CF3C(O)2CHC(CF3)O adsorbed on the Cu(111) surface by rev-vdW-DF2 -> shortest bond from adsorbate O to surface Cu 1.98 Å, longest O-C bond length within the adsorbate 1.42 Å, longest C-C bond length within the adsorbate 1.56 Å, longest C-F bond length within the adsorbate 1.37 Å